When ordered Hf0.25Ti0.75O2 (P2/m, #10) ((001)-plane biaxial strain: +2.4%, cell clamped out of plane) is calculated with PBE, the calculated band gap is 1.85 eV. When InB7N8 (Cm) is calculated with LDA, the calculated band gap is 0.00 eV. We ran GW (G₀W₀@PBE) on ordered AlP0.5As0.5 (P-4m2, #115) (biaxially strained by +2.4% in the (001) plane) and found that its calculated band gap is 1.86 eV. When intermetallic MnFeCoNi5 (Pmmm, #47) is calculated with PBEsol, the calculated band gap is 0.00 eV. When EuBi2O4Br (P4/mmm, #123) is calculated with PBE, the calculated band gap is 0.00 eV. When the lead zirconium titanium oxide Pb3ZrTi2O9 (P-3m1, #164) is calculated with PBE0, the calculated band gap is 4.07 eV. When ScBi2FeO6 (R3) (+1% biaxial strain in the (0001) plane, other dimensions held) is calculated with PBEsol, the calculated band gap is 0.88 eV. We ran HSEsol on the calcium bismuth tantalum oxide Ca2BiTaO6 (I4/m, #87) and found that its calculated band gap is 3.53 eV.